First-principles data

formula & space group & case & theory & magnetic moment per atom [μB/atom] \\
\hline
Mn3PdCu2Al6 & P2/m & at 4.5 gigapascals & PBE & 0.49 \\